[one-shot HSE06 on r²SCAN+rVV10 orbitals and geometries] m-HfO2 (001) slab in vacuum (P21/c, 6 cation layers), 2×1 cell, bare, doped with 2 Al for Hf and 1 O vacancy per 53 Å² cell, dopants in the middle layers (remark: not checked against measurements): solution energy relative to corundum and monoclinic HfO2 = 1.234 eV per Al
[PBEsol on r²SCAN+rVV10 geometries] unsupported 6-cation-layer (001) slab cleaved from ferroelectric o-ZrO2 (Pca21), polar axis along c, 1×2 supercell (53 Å²) with 2 OH⁻ adsorbed on the positive surface and 2 H⁺ on the negative surface, 2 Al substituting for Zr and 1 oxygen vacancy, dopants in the outermost cation layer of the positive polar surface (remark: not checked against measurements; includes a lasting rearrangement of the host): solution energy relative to corundum and monoclinic ZrO2 = 0.382 eV per Al